When a neutral vacant Cs site (VCs) in Cs₂KIrH₆ (Fm3̄m) (40-atom cell) is calculated with DFT (PBEsol), the net spin magnetization integrated over the cell is 0.998 μB and the largest on-site spin moment is 0.222 μB.